Computed values

crystal, space group, system, theory, theoretical Eg [eV]
Pt5P2, C2/c, "(001) slab, 3.7 Å film", HSE06 hybrid DFT, 0.0